LaCdGa<sub>2</sub>Al<sub>4</sub> (P4/mmm, #123) by DFT (PBEsol) → elastic stiffness constant C<sub>33</sub> 136.2 GPa, elastic stiffness constant C<sub>44</sub> 53.82 GPa, Poisson's ratio (Voigt–Reuss–Hill average) 0.281, longitudinal wave velocity of the polycrystalline aggregate 4.862 km/s, polycrystalline shear wave velocity 2.683 km/s, Debye temperature Θ<sub>D</sub> from the average sound velocity 326.8 K
CrNiN2 (I-42d) by DFT (PBEsol) (remark: doubtful) → density of states within about 0.4 eV of the Fermi energy 0.596 states/eV per atom, spin polarization near the Fermi level 21.17 %, highest spin moment of any atom 0.671 Bohr magnetons
RuPt<sub>2</sub> (I4/mmm, #139), (001) surface, film 5.8 angstroms in thickness by rev-vdW-DF2 → vacuum work function 5.7 eV
TiMo3S6Se2 (Pmm2), neutral Se vacancy, 48-atom cell, from the pure elements by rVV10 → E<sub>form</sub> 2.6 eV
MoPd2 (R-3m), (0001) surface, 20.2 Å film by r2SCAN+rVV10 → density of states within about 0.2 eV of the Fermi energy 0.996 states/eV per atom
MgMnBi<sub>2</sub>S<sub>4</sub>Cl<sub>2</sub> (C2/m, #12), neutral native Cl interstitial (Cl<sub>i</sub>), 30-atom supercell, elemental reference states by DFT-LDA (remark: not the ground state; doubtful: it includes the strain energy of another functional's geometry) → E<sub>form</sub> 0.2 eV
HgTl2PbBr4 (C2/m) by DFT (r2SCAN) → Hill-averaged shear modulus G<sub>H</sub> 7.01 GPa, Hill-averaged Young's modulus 18.47 GPa, Poisson's ratio (Voigt–Reuss–Hill average) 0.317, longitudinal wave velocity of the polycrystalline aggregate 1.958 km/s, polycrystalline shear wave velocity 1.013 km/s, Debye temperature Θ<sub>D</sub> from the average sound velocity 103.7 K
Rh4Pd3PtO8 (R-3m) by DFT (r2SCAN) → density 9.086 g/cm3, average nearest-neighbor distance ⟨d<sub>NN</sub>⟩ 2.006 Å, length of lattice vector a 6.063 Å, c-axis length 18.15 Å, average nearest-neighbor distance around Pd (CN = 2) 2.000 Å, average nearest-neighbor distance around Pt (CN = 2) 1.992 Å
KRuTeO6 (P312), neutral Ru interstitial, 27-atom cell by DFT (PBEsol) (remark: not the ground state) → density of states within about 0.4 eV of the Fermi energy 0.322 states/eV per atom, spin polarization near the Fermi level -24.75 %, net μ<sub>spin</sub> per cell 7 Bohr magnetons, highest spin moment of any atom 1.173 Bohr magnetons
Ba<sub>6</sub>S<sub>5</sub>Te (C2/m, #12), Bi substitutional on Te (Bi<sub>Te</sub>), 1 in every 4 substituted by hybrid DFT (HSE06) (remark: doubtful) → highest spin moment of any atom 0.566 Bohr magnetons
BaSrPbF6 (Imm2) by MGGAC → CBM effective mass 0.89 m₀
Hf<sub>4</sub>GaN<sub>2</sub> (P2<sub>1</sub>/m, #11), neutral N-on-Ga antisite defect (N<sub>Ga</sub>), 28-atom host supercell by DFT (r2SCAN) → density of states within about 0.4 eV of the Fermi energy 0.290 states/eV per atom
In<sub>2</sub>AlP<sub>3</sub> (Cmc2<sub>1</sub>, #36), (110) surface, film 4.0 angstroms in thickness by DFT (r2SCAN) → electron affinity 3.4 eV
Mg<sub>3</sub>Y<sub>3</sub>Ir<sub>2</sub>Zn (P31m, #157) by DFT (PBEsol) → density of states within about 0.4 eV of the Fermi energy 0.641 states/eV per atom
CdZn<sub>7</sub>S<sub>6</sub>Se<sub>2</sub> (P1, #1), P substitutional on Se (P<sub>Se</sub>) (next to 4 Zn), 1 in every 4 substituted by hybrid DFT (HSE06) → energy of substitution 2.5 eV
Ce<sub>4</sub>Rh<sub>12</sub>Si (Im-3m, #229), neutral Rh vacancy (V<sub>Rh</sub>) (12-fold site), 34-atom supercell, elemental reference states by hybrid DFT (HSE06) (remark: doubtful: it includes the strain energy of another functional's geometry) → E<sub>form</sub> 1.8 eV
Cs2PtF6 (Fm-3m), (110) surface, 6.3 Å film by vdW-DF-C09 (remark: doubtful: it includes the strain energy of another functional's geometry) → E<sub>surf</sub> 0.3 J/m^2
AlGeTe3 (Cmc21), sheet, 2 layers by vdW-DF2 → density of states within about 0.2 eV of the Fermi energy 0.469 states/eV per atom
VNbO<sub>4</sub> (Pmma, #51), neutral interstitial H (H<sub>i</sub>), 24-atom host supercell by DFT (PBEsol) → density of states within about 0.4 eV of the Fermi energy 0.367 states/eV per atom, spin polarization near the Fermi level 42.14 %, net μ<sub>spin</sub> per cell 5.717 Bohr magnetons, highest spin moment of any atom 1.072 Bohr magnetons
HfIrAl<sub>5</sub> (P4/mmm, #123), neutral Hf-on-Ir antisite defect (Hf<sub>Ir</sub>), 56-atom host supercell by r2SCAN+rVV10 → density of states within about 0.4 eV of the Fermi energy 0.347 states/eV per atom
In3GaSe3S, neutral Se-on-S antisite in a sheet, 32-atom cell, from the pure elements by SevenNet-l3i5+D3(BJ) (machine-learned potential) → E<sub>form</sub> 0.2 eV
CsCaHF<sub>2</sub> (P4/mmm, #123) by r2SCAN+rVV10 → calculated widest band gap in the vicinity of the Fermi level 4.844 eV, calculated highest occupied to lowest unoccupied eigenvalue gap 4.844 eV
Sr2Mo3WS12 (C2) by mBEEF (remark: doubtful: it includes the strain energy of another functional's geometry) → formation energy -0.9 eV atom⁻¹
MgAuIn (P-62m, #189), neutral Au vacancy (V<sub>Au</sub>) (next to 3 In and 6 Mg), 27-atom supercell, elemental reference states by DFT (PBEsol) → E<sub>form</sub> 1.5 eV